Within rev-vdW-DF2, stibioclaudetite (SbAsO3) (space group P21/c) is found to have a net magnetic moment μ of 0.0 μB per atom.

HgCd<sub>2</sub>F<sub>6</sub> (mercury cadmium fluoride) (space group I4/mmm, no. 139) was studied in r2SCAN+rVV10, where its ρ equals 7.51 g cm⁻³, its decomposition energy (negative if stable) equals 2 meV atom⁻¹ and its E<sub>coh</sub> per atom equals 3.20 eV/atom.

Within r2SCAN, CoBe<sub>3</sub>Al<sub>2</sub> intermetallic (space group P6<sub>3</sub>/mmc, no. 194) is found to have a mean atomic volume of 10 Å³ per atom.

Na<sub>3</sub>MoO<sub>4</sub>Br (space group P4/nmm, no. 129) was studied in r2SCAN+U, where its net magnetic moment μ equals 0.0 μB per atom.

Th3O4Se2 (space group I4/mmm) was studied in HSE06, where its calculated E<sub>gap</sub> equals 2.0 eV.

Si with B impurities at a level of 1×10¹⁵ atoms/cm³ was studied in VASP (PBEsol), where its E<sub>b</sub> equals 40.3 meV, its rms radius r<sub>rms</sub> equals 2.90 nm and its impurity freeze-out temperature equals 71.2 K.

The (114) surface of scheelite SrWO4 (space group I41/a) was studied in r2SCAN+rVV10, where its specific surface energy equals 0.8 J m-2.

Within r2SCAN, RbBF<sub>4</sub> (space group P4<sub>2</sub>/nmc, no. 137) is found to have a ρ of 3.03 g cm⁻³ and an E<sub>coh</sub> per atom of 4.99 eV/atom.